First-principles data

AsS4Sc4 in No. 87 | r2SCAN | line resistivity at 8 nm linewidth and 300 K (square cross-section, r2SCAN with any spin-orbit coupling correction): 57.9 μΩ·cm | Drude momentum relaxation time of electrons at 300 K in r2SCAN, with any spin-orbit coupling correction included: 15.6 fs | phonon contribution to the resistivity at 77 K from Ziman's formula with the r2SCAN functional and any spin-orbit coupling (SOC) correction: 3.61 μΩ·cm | Drude plasma frequency from r2SCAN, SOC-corrected where applicable: 2.92 eV | temperature coefficient of resistivity (TCR) due to electron-phonon scattering at 300 K: 0.394 % per K | r2SCAN electrical resistivity anisotropy ratio (max/min, including any SOC correction): 1.13
Ga3AlP4 in P-43m | r2SCAN | crystal density: 3.68 g/cm³ | signed distance to the hull of all other phases (positive above): 3 meV/atom | atomization energy per atom: 3.79 eV atom⁻¹
LaMoO3 in No. 62, temperature: 300 | r2SCAN+U | four-phonon contribution to the total scattering rate of heat-carrying phonons at 300 K (BTE, r2SCAN+U): 8.8 % | thermal-conductivity-weighted median phonon mean free path Λ_50 at 300 K (Boltzmann transport, r2SCAN with Hubbard U): 40.8 nm
orthorhombic indium monosulfide | r2SCAN+rVV10 with independent particles and HSE06's gap, where absorption reaches 1 per μm (remark: by direct transitions alone, 0.62 eV above the indirect gap) | photon energy at α = 1 × 10⁴ cm⁻¹: 2.42 eV
HoCoSi2 in Cmcm, (100) surface, no spin | r2SCAN | electron work function: 4.21 eV
La2SiO2 in I4/mmm | r2SCAN+rVV10 | G-modulus: 32 GPa | elastic modulus: 81 GPa
Au3BaBi3 in No. 176 | r2SCAN | net magnetic moment μ: 0.00 μB per atom
BiRbS2 in No. 166 | derived from AMSET without the carriers' screening of phonons (r2SCAN's bands fitted to HSE06's, with spin-orbit coupling), and from the phonons' Boltzmann equation (r2SCAN+rVV10) | n-type zT_max at 900 K with κ_lat extrapolated from 300 K: 0.344
GdY3V4O16 in C222 | r2SCAN+U | G-modulus: 52 GPa | elastic modulus: 138 GPa
AlFeO3PSr2 in No. 129 | r2SCAN | formation energy from the elements: -2.47 eV atom⁻¹
CoGeHf in No. 189 | r2SCAN | maximum magnetic moment on an individual atom: 1.28 μB | spontaneous magnetization: 0.00 T | absolute spin polarisation at the Fermi level: 0.00 % | energy of the lowest non-ferromagnetic order relative to the ferromagnetic state: -67 meV per magnetic atom
Ta6SiC3 in P21/m | r2SCAN | net magnetic moment μ: 0.00 μB per atom
HfNTa in No. 156 | Ziman's formula (on r2SCAN's electron-phonon coupling, with PBEsol's spin-orbit correction) | temperature coefficient of resistivity (TCR) due to electron-phonon scattering at 300 K: 0.415 % per K
Ga3MgPt3 in No. 148 | r2SCAN | crystal density: 11.93 g/cm³ | signed distance to the hull of all other phases (positive above): 26 meV/atom | atomization energy per atom: 4.60 eV atom⁻¹ | electronic density of states at the Fermi level N(E_F): 0.25 per eV per atom
AgBaTe3Y in No. 63 | HSE06 with spin-orbit coupling where it matters, averaged at 300 K, over all directions | HSE06 mean hole effective mass m_h*: 0.36 m0
gamma-Ba4O9Ta2 in No. 176 | r2SCAN | net magnetic moment μ: 0.00 μB per atom
AsPr4S3 in No. 221 | r2SCAN (remark: 4f moments left out) | net magnetic moment μ: 0.00 μB per atom
BiSbSr in No. 63 | r2SCAN+rVV10 | net magnetic moment μ: 0.00 μB per atom
Ge2PrRu2 in No. 139 | r2SCAN+rVV10 (remark: 4f moments left out) | net magnetic moment μ: 0.00 μB per atom
GeInTe3 in No. 148 | r2SCAN+rVV10 | formation energy from the elements: -0.27 eV atom⁻¹
Al5CuS8 thiospinel | r2SCAN | computed band-gap energy: 1.78 eV
HgAu2GeTe3Se in Cm | r2SCAN | r2SCAN electron-phonon coupling constant λ at a doping of 0.05 holes per atom: 0.391 | r2SCAN logarithmically averaged phonon energy ħω_log at a doping of 0.05 holes per atom: 4.3 meV | r2SCAN superconducting transition temperature from anisotropic theory with 0.05 holes per atom: 0.2 K | r2SCAN T_c for p-type doping of 0.05 holes per atom: 0.1 K
CaTi(BO3)2 in R-3 | r2SCAN with independent particles and HSE06's gap | V_d: 29.4 | spread of the absorption onset energy E_onset between polarisations: 0.02 eV | IPA optical dielectric constant: 3.58 | photovoltaic efficiency limit for an absorber thickness of 500 nm: 0.0 % | optical absorption coefficient α at 589 nm: 0.00 per μm
Pd3Rb2Se4 in No. 70 | r2SCAN+rVV10 | formation energy from the elements: -0.81 eV atom⁻¹